According to r2SCAN, monoclinic MgCd2SSe2 (Cm, no. 8) has a lattice constant a of 15.60 Å, a lattice constant b of 4.237 Å and a lattice constant c of 10.07 Å.